Simulation summary

compound	symmetry	system	functional	remark	surface energy per unit area [J m⁻²]
(101)-oriented IrTaCa surface	P4/nmm, No. 129	thickness t = 3.7 Å	vdW-DF-C09	doubtful: it includes the strain energy of another functional's geometry	1.98
(10-10)-oriented Ni5Pd surface	P-62m, No. 189	thickness t = 7.5 Å	r2SCAN	doubtful: it includes the strain energy of another functional's geometry	2.17